Sc3MnNi8 (R3m)
functional: r²SCAN
nearest neighbours (Ni–Ni): 2.39 Å
nearest neighbours (Sc–Ni): 2.72 Å
nearest neighbours (Mn–Ni): 2.76 Å

ThPaSbN₂ (I4mm, No. 107)
functional: r²SCAN
nearest neighbours (Pa–N): 2.25 Å
nearest neighbours (Th–N): 2.38 Å
nearest neighbours (Pa–Sb): 3.45 Å

barium strontium sulfide BaSr₅S₆ (C2/m, No. 12)
functional: r²SCAN+rVV10
nearest neighbours (Sr–S): 2.97 Å
nearest neighbours (Ba–S): 3.11 Å

C₂₄H₂₂Cu₂I₂N₄ (P1̄, No. 2)
functional: r²SCAN+rVV10
nearest neighbours (H–C): 1.08 Å
nearest neighbours (N–C): 1.33 Å
nearest neighbours (C–C): 1.39 Å
nearest neighbours (N–Cu): 1.94 Å
nearest neighbours (Cu–I): 2.54 Å

C₁₄H₁₂F₂N₄S₂ (P1̄, No. 2)
functional: r²SCAN+rVV10
nearest neighbours (C–H): 1.08 Å
nearest neighbours (C–N): 1.32 Å
nearest neighbours (C–F): 1.34 Å
nearest neighbours (C–C): 1.38 Å
nearest neighbours (C–S): 1.74 Å

Sr₄Sb₆O₁₉ (I23, No. 197)
functional: r²SCAN
nearest neighbours (Sb–O): 1.96 Å
nearest neighbours (Sr–O): 2.39 Å

BiSI (P2₁/m, No. 11)
functional: r²SCAN+rVV10
nearest neighbours (Bi–S): 2.66 Å
nearest neighbours (Bi–I): 3.22 Å

intermetallic Zr₂Pd (I4/mcm, No. 140)
functional: r²SCAN
nearest neighbours (Pd–Pd): 2.71 Å
nearest neighbours (Zr–Pd): 2.86 Å